Calculated properties

1. wurtzite aluminum nitride, silicon-boron pair (Si_Al–B_Al), charge 0, spin 1/2, about C1 symmetry, nucleus: Si with 4 N at 1.69 to 1.80 Å, part of the defect, 3.78 Å from the atom with the most spin: PBEsol on HSE06 geometries (remark: the isotropic part lacks core polarization) ²⁹Si Fermi contact term 0.34 MHz, anisotropic HF interaction constant b for ²⁹Si (defined by A∥ = a + 2b) -0.15 MHz
2. beta-silicon nitride (space group P6₃/m, No. 176), magnesium-hafnium pair (Mg_Si–Hf_Si), charge -2, atom: Hf with 5 N at 1.89 to 2.70 Å, part of the defect: r2SCAN ΔSCF (remark: such values missed their lab check, which had only other elements; the frozen core may make Hf's shifts 10 to 20% too large) Hf 4f core-level binding energy shift relative to substitutional Hf on the Si site in charge state 0 -1.48 eV, Hf 4f initial-state CLS vs. Hf_Si (q = 0) -1.49 eV, final-state relaxation contribution to the Hf 4f BE shift (reference: Hf on the Si sublattice at charge 0) 0.01 eV
3. molybdenum (110) with 0.5 monolayer of adsorbed oxygen in threefold hollow sites, forming a (2×1) superstructure, one impact of a neutral 25 eV Kr atom, 0° incidence, aim 0.1 Å from the highest Mo atom, line of flight 1.77 Å from O at +1.1 Å and 1.78 Å from O at +1.1 Å relative to the top, T_slab = 0 K, at the peak of the force on the projectile: r2SCAN molecular dynamics (remark: one trajectory, not a mean) instantaneous force on the projectile 45.1 eV/Å, projectile–nearest Mo distance 1.75 Å, depth z of the projectile (z = 0 at the topmost host atom, z > 0 below) -1.64 Å, E_kin of the projectile 6.10 eV
4. alpha-Al2O3 (space group R-3c), N on O's site next to interstitial Cu, charge +3, spin 3/2, about C1 symmetry, nucleus: O with 4 Al at 1.90 to 2.12 Å and 1 Cu at 1.91 Å, 2.73 Å from the atom with the most spin: HSE06 integrated p spin density inside the atomic PAW sphere 0.151 electrons